Calculated properties

Ba2InNbO6 [Fm-3m], (110) surface, ending in 2 O over Ba2InNbO2 | r2SCAN meta-GGA | shift of the outer O atoms toward the vacuum, relative to the slab midplane: -0.13 Å
cubic yttrium sesquioxide [#206], Vac_O-F_O pair | r2SCAN meta-GGA | ε(+3/+2) − E_v: 2.00 eV | ε(+2/+1) − E_v: 3.17 eV | ε(+1/0) − E_v: 4.18 eV
B19 MoRh [Pmma], (101) surface, ending in Mo over Rh | r2SCAN meta-GGA | E_vac − E_F: 4.42 eV
Li₅NBr₂ [#71], (100) surface, outermost layer Li₅NBr₂, subsurface Li₅NBr₂ | r2SCAN meta-GGA | shift of the outer Li atoms toward the vacuum, relative to the slab midplane: -0.07 Å | shift of the outer N atoms toward the vacuum, relative to the slab midplane: -0.20 Å | shift of the outer Br atoms toward the vacuum, relative to the slab midplane: 0.06 Å